Calculated properties

* AgPdInO4 (Imma): r²SCAN shifted to the HSE06 gap refractive index along the a axis at 589 nm 3.43, refractive index nb at 589 nm 3.88, refractive index along the c axis at 589 nm 3.52